{"compound": "titanium adatom on tantalum (110)", "system": "unreacted with the surface", "method": "DFT (PBEsol)", "remark": "the same calculation in r2SCAN+rVV10 missed its lab check", "Eb = E_slab + E_atom − E_slab+atom [eV]": 5.33}